First-principles data

Q: What does DFT-PBE give for ordered In0.5GaAl0.5O3 (R3, No. 146)?
A: The direction-averaged hole mass mh (harmonic mean) is 1.778 m_e.

Q: What does mBJ give for ordered Sc0.25Al0.75BN2 (Pm, No. 6)?
A: The direction-averaged hole mass mh (harmonic mean) is 1.843 m_e.

Task: estimate the DFT (LDA) result for GaAl2As3 (Imm2, No. 44) (ε_[100] = -3.6%, uniaxial).
Answer: direction-averaged hole mass mh (harmonic mean) 0.187 m_e, total energy per atom referenced to zero strain 10.93 meV/atom and uniaxial stress σ (positive in tension) -4.405 GPa

Task: estimate the DFT-PBEsol result for ScCu2GaO4 (C2/m, No. 12) (remark: doubtful).
Answer: direction-averaged hole mass mh (harmonic mean) 4.234 m_e

Task: estimate the DFT-PBE result for YLuSi2O7 (C2, No. 5) (remark: doubtful).
Answer: direction-averaged hole mass mh (harmonic mean) 2.646 m_e

Task: estimate the mBJ result for β-silicon nitride (P63/m, No. 176).
Answer: direction-averaged hole mass mh (harmonic mean) 1.232 m_e

Task: estimate the DFT-PBEsol result for ZrO2 (zirconia) (Pbcn, No. 60).
Answer: direction-averaged hole mass mh (harmonic mean) 2.748 m_e

Q: What does optB86b-vdW give for InAlO3 (R32) (remark: doubtful)?
A: The direction-averaged hole mass mh (harmonic mean) is 1.850 m_e.

Q: What does GLLB-SC give for MgHg2PbS4 (P3m1, No. 156)?
A: The direction-averaged hole mass mh (harmonic mean) is 0.389 m_e.

Task: estimate the DFT-PBEsol result for a sheet of ScAlO3 (remark: doubtful).
Answer: direction-averaged hole mass mh (harmonic mean) 8.677 m_e

Q: What does LDA (VWN) give for CdZn3O4 (P-43m) (remark: doubtful: the gap is so narrow that the bands may be inverted)?
A: The direction-averaged hole mass mh (harmonic mean) is 0.187 m_e.

Task: estimate the PBE+D3(BJ) result for AlB7N8 (Cm) (remark: doubtful).
Answer: direction-averaged hole mass mh (harmonic mean) 1.045 m_e

Q: What does DFT-r2SCAN give for GaSc5N6 (P-6m2, No. 187) (+3% [0001] uniaxial strain, lateral dimensions fixed)?
A: The direction-averaged hole mass mh (harmonic mean) is 0.308 m_e, the total energy per atom referenced to zero strain is 10.34 meV/atom and the uniaxial stress σ (positive in tension) is 8.405 GPa.

Q: What does GLLB-SC give for ordered Ge0.1875Si0.8125 (Cm, No. 8)?
A: The direction-averaged hole mass mh (harmonic mean) is 0.213 m_e.

Task: estimate the vdW-DF-C09 result for ZrTi3O8 (Cm) (-3% biaxial strain in the (010) plane).
Answer: direction-averaged hole mass mh (harmonic mean) 2.401 m_e

Task: estimate the DFT (LDA) result for ordered In0.5Ga0.5S0.5Se0.5 (R3m, No. 160) (ε_[11-20] = -1.5%, uniaxial).
Answer: direction-averaged hole mass mh (harmonic mean) 0.243 m_e

Task: estimate the vdW-DF2 result for Ba2BiTaO6 (R-3, No. 148) (remark: doubtful).
Answer: direction-averaged hole mass mh (harmonic mean) 0.488 m_e

Q: What does DFT-PBEsol give for zinc-blende AlAs (F-43m)?
A: The direction-averaged hole mass mh (harmonic mean) is 0.230 m_e.

Task: estimate the DFT-PBEsol result for Y2CdS4 thiospinel (under biaxial strain of +3% in the (001) plane, other dimensions fixed).
Answer: direction-averaged hole mass mh (harmonic mean) 0.556 m_e, total energy per atom referenced to zero strain 19.27 meV/atom and mean in-plane normal stress in the tension-positive convention 3.932 GPa

Task: estimate the DFT (LDA) result for ZnSiO3 (zinc metasilicate) (Ibam, No. 72).
Answer: direction-averaged hole mass mh (harmonic mean) 1.628 m_e

Q: What does DFT-PBEsol give for ordered YScAl0.5In0.5N3 (P2/m, No. 10) (ε_biax = -1.5% in the (001) plane) (remark: doubtful)?
A: The direction-averaged hole mass mh (harmonic mean) is 0.459 m_e.

Task: estimate the DFT-PBE result for ordered Ge0.25Si0.75O2 (C2/m, No. 12).
Answer: direction-averaged hole mass mh (harmonic mean) 1.311 m_e

Task: estimate the DFT-PBE result for PbLaScO4 (I4mm, No. 107) (ε_[001] = -1.5%, uniaxial) (remark: doubtful).
Answer: direction-averaged hole mass mh (harmonic mean) 1.039 m_e

Task: estimate the DFT-r2SCAN result for InAgZr2O6 (I-42m, No. 121) (lattice parameters set to InAgTi2O6 values).
Answer: direction-averaged hole mass mh (harmonic mean) 2.284 m_e